Al2O3(0001) (α phase, clean surface), F atom (bonded to Al of the surface) of intact adsorbed SF4, coverage 0.73 per nm² / HSE06 ΔSCF on r2SCAN+rVV10 geometries (remark: its lab check passed, but had no case like this; partly dissociated, with a bond stretched by over 18%; at best metastable, as a reacted form is lower; less sure, as electrons probably drifted into a level that the hole pulls down) / core-level F 1s binding energy (from the vacuum level of the adsorbate-free surface, calibrated to one measured line): 690.80 eV